First-principles data

With r²SCAN+rVV10, we obtain for a single Ag adatom at a triangular-microfacet step edge (B step) on the (0001) face of Ti (remark: this method missed its lab check on barriers) a barrier to adatom hopping along the ascending step edge, on the lower terrace side of 0.335 eV, an E<sub>a</sub> for step descent by hopping (initial state at the upper step edge) of 0.631 eV and an interlayer diffusion barrier by the exchange (push-out) mechanism, from the upper step edge of 0.388 eV.